## SnCdSi<sub>2</sub>O<sub>6</sub> [No. 15], +2.4% biaxial strain in the (001) plane
r2SCAN results
mean atomic volume: 13.3 Å^3/atom